{"formula": "wurtzite GaN with Lu on 16.7% of the cation sites", "case": "(0001) film at +3% biaxial strain, one quasi-random Ga40Lu8N48 cell", "xc": "PBEsol", "remark": "the same calculation in r2SCAN+rVV10 missed its lab check", "εxx^∞ (x ⊥ c)": 6.38, "optical dielectric constant along the c-axis": 6.47}
{"formula": "wurtzite AlN with Sc on 8.33% of the cation sites", "case": "(0001) film at +1% biaxial strain, one quasi-random Al44Sc4N48 cell", "xc": "PBEsol", "remark": "the same calculation in r2SCAN+rVV10 missed its lab check", "εxx^∞ (x ⊥ c)": 4.79, "optical dielectric constant along the c-axis": 5.03}
{"formula": "wurtzite AlN with Ga on 16.7% of the cation sites and Gd on 16.7% of the cation sites", "case": "stress-free, one quasi-random Al32Ga8Gd8N48 cell", "xc": "r2SCAN+rVV10", "remark": "this method missed its lab check", "εxx^∞ (x ⊥ c)": 5.07, "optical dielectric constant along the c-axis": 5.15}
{"formula": "Li and Al co-doped wurtzite ZnO (25% and 25% of cation sites, respectively)", "case": "fully relaxed, single Zn24Li12Al12O48 SQS", "xc": "PBEsol", "remark": "the same calculation in r2SCAN+rVV10 missed its lab check", "εxx^∞ (x ⊥ c)": 3.82, "optical dielectric constant along the c-axis": 3.90}
{"formula": "wurtzite-structure GaN alloyed with Sc at 33.3% cation-site occupancy, Sc atoms filling entire columns along c", "case": "unstrained Ga32Sc16N48 supercell", "xc": "HSE06", "remark": "the same calculation in r2SCAN+rVV10 missed its lab check", "εxx^∞ (x ⊥ c)": 5.38, "optical dielectric constant along the c-axis": 5.44}
{"formula": "Ca and Ti co-doped wurtzite GaN (12.5% and 12.5% of cation sites, respectively)", "case": "fully relaxed, single Ga36Ca6Ti6N48 SQS", "xc": "r2SCAN", "remark": "the same calculation in r2SCAN+rVV10 missed its lab check", "εxx^∞ (x ⊥ c)": 5.88, "optical dielectric constant along the c-axis": 6.07}
{"formula": "wurtzite Zn0.67Mg0.33O with Al on 12.5% of the cation sites and compensating vacancies on 6.25% of the cation sites", "case": "stress-free, one quasi-random Zn23Mg16Al6O48 cell", "xc": "HSE06", "remark": "the same calculation in r2SCAN+rVV10 missed its lab check", "εxx^∞ (x ⊥ c)": 3.12, "optical dielectric constant along the c-axis": 3.17}
{"formula": "Mg and Si co-doped wurtzite AlN (12.5% and 12.5% of cation sites, respectively)", "case": "fully relaxed, single Al36Mg6Si6N48 SQS", "xc": "PBEsol", "remark": "the same calculation in r2SCAN+rVV10 missed its lab check", "εxx^∞ (x ⊥ c)": 4.60, "optical dielectric constant along the c-axis": 4.84}
{"formula": "wz-GaN with a cation-site In concentration of 50%", "case": "fully relaxed, single Ga24In24N48 SQS", "xc": "r2SCAN+rVV10", "remark": "this method missed its lab check", "εxx^∞ (x ⊥ c)": 6.67, "optical dielectric constant along the c-axis": 6.87}
{"formula": "wz-GaN with a cation-site La concentration of 8.33%", "case": "(0001) layer biaxially strained by -2%, one Ga44La4N48 quasirandom cell, no configurational averaging", "xc": "LDA", "remark": "the same calculation in r2SCAN+rVV10 missed its lab check", "εxx^∞ (x ⊥ c)": 6.05, "optical dielectric constant along the c-axis": 6.36}
{"formula": "wz-GaN with a cation-site La concentration of 16.7%", "case": "(0001) layer biaxially strained by 0%, one Ga40La8N48 quasirandom cell, no configurational averaging", "xc": "r2SCAN+rVV10", "remark": "this method missed its lab check", "εxx^∞ (x ⊥ c)": 6.21, "optical dielectric constant along the c-axis": 6.29}
{"formula": "wurtzite AlN co-doped with 12.5% Mg and 12.5% Hf on the cation sublattice, with the dopants restricted to every other basal plane", "case": "unstrained Al36Mg6Hf6N48 supercell", "xc": "r2SCAN", "remark": "the same calculation in r2SCAN+rVV10 missed its lab check", "εxx^∞ (x ⊥ c)": 4.65, "optical dielectric constant along the c-axis": 4.82}